{"compound": "Li3Ni3Ge2", "space_group": "P-4m2", "method": "r²SCAN", "E_f [eV/atom]": -0.3}
{"compound": "cubic perovskite RbHgF3", "space_group": "Pm-3m", "method": "G₀W₀@r2SCAN (with r2SCAN's spin-orbit coupling added)", "calculated smallest direct gap from G0W0 with spin-orbit coupling [eV]": 6.09, "calculated difference between the direct and fundamental band gaps (G0W0+SOC) [eV]": 2.76}
{"compound": "orthorhombic ZrSeS", "space_group": "Pnma, No. 62", "method": "r2SCAN+D3", "magnetic moment [μ_B/atom]": 0.0}
{"compound": "trirutile LiFe2F6", "space_group": "P4_2nm, No. 102", "system": "element: Fe", "method": "r2SCAN+U+V (U and V by linear response)", "largest magnetic moment on any atom calculated with r2SCAN+U+V [μ_B]": 4.10}
{"compound": "monoclinic GdAlWO6", "space_group": "Pc, No. 7", "method": "r2SCAN+U", "remark": "the magnetic order is undecided", "magnetic moment [μ_B/atom]": 0.8}
{"compound": "cubic Ba2UTiO6", "space_group": "Fm-3m, No. 225", "method": "r²SCAN", "theoretical density [g cm⁻³]": 7.35, "ΔE vs. competing phases [meV/atom]": 1, "atomisation energy per atom [eV/atom]": 6.54, "density of states at the Fermi energy [per eV per atom]": 0.24}
{"compound": "Rb2NaGdF6", "space_group": "I4/m", "system": "substrate: InAs(001)", "method": "r2SCAN+rVV10", "misfit strain for the best simple lattice match to InAs(001) [%]": 2, "misfit strain for the best symmetry-preserving match to InAs(001) [%]": 2, "area of the smallest interface cell matching the InAs(001) substrate to within 2% [Å²]": 37}
{"compound": "monoclinic CrO", "space_group": "C2/m, No. 12", "method": "r2SCAN+U", "theoretical density [g cm⁻³]": 4.82, "ΔE vs. competing phases [meV/atom]": 241}
{"compound": "orthorhombic CoNiB2", "space_group": "Pmmn, No. 59", "method": "r²SCAN", "V/N [Å³ per atom]": 8}
{"compound": "IrVCl6", "space_group": "R-3", "method": "r2SCAN+U", "E_f [eV/atom]": -1.0}
{"compound": "KTiF4", "space_group": "Cmcm", "method": "HSE06", "calculated minimum vertical gap between the valence and conduction bands [eV]": 3.45}
{"compound": "YNi4Au", "space_group": "F-43m", "method": "r²SCAN", "largest site-resolved magnetic moment [μ_B]": 0.42, "spontaneous magnetization [T]": 0.19, "magnitude of the spin polarisation of the Fermi-level density of states [%]": 72, "energy change from FM to the most stable non-FM ordering [meV per magnetic atom]": 9}
{"compound": "monoclinic Th2NbVS6", "space_group": "P2_1/c, No. 14", "method": "r²SCAN", "largest site-resolved magnetic moment [μ_B]": 2.10, "spontaneous magnetization [T]": 0.00, "magnitude of the spin polarisation of the Fermi-level density of states [%]": 24, "energy change from FM to the most stable non-FM ordering [meV per magnetic atom]": -140.7}
{"compound": "cubic RbOsCl6", "space_group": "F-43m, No. 216", "method": "r2SCAN+rVV10", "E_f [eV/atom]": -1.1}
{"compound": "tetragonal CoNiB", "space_group": "P4/mbm, No. 127", "method": "r²SCAN", "theoretical density [g cm⁻³]": 8.28, "density of states at the Fermi energy [per eV per atom]": 0.46}
{"compound": "CaPt2As", "space_group": "P63/mmc", "method": "r2SCAN+rVV10", "E_f [eV/atom]": -0.7}